First-principles data

[DFT-r2SCAN] amorphous InGaZnO4 (a-InGaZnO4), O atom (neighbours Ga at 1.84 Å (which has 4 O), Zn at 1.89 Å (2 O), Zn at 1.98 Å (4 O); 3.25 Å from the defect) at an O vacancy holding one H (charge +1; as H on metal; the missing O was bonded to 1 Ga and 2 Zn; nearest metals Zn at 1.8 Å, Zn at 2.6 Å, Ga at 3.5 Å, Zn at 3.6 Å and Zn at 3.6 Å) (remark: such values missed their lab check; a learned potential made the glass; includes a lasting rearrangement of the glass): quadrupole coupling C_Q of ¹⁷O = 3.64 MHz, field-gradient asymmetry η = 0.65
[r2SCAN+rVV10] amorphous SiO2 with 4.1 F per nm², etch step (*O)2SiF2 + CHF3(g) → (*O)SiF3 + *OCHF2 (CHF3 breaking the Si-O back bond), at the Si that starts bonded to F at 1.56, F at 1.58, O at 1.60 and O at 1.61 Å, whose 1.61 Å bond breaks, 1.45 nm² cell (remark: one patch of a glass that a learned potential made; one site of one small amorphous model; the surface is metastable, as it has a lower form): Si-F distance at the transition state (a bond that the reaction forms) = 1.75 Å, O-C distance at the transition state (a bond that the reaction forms) = 2.56 Å, F-C distance at the transition state (a bond that the reaction breaks) = 2.24 Å, Si-O distance at the transition state (a bond that the reaction breaks) = 1.70 Å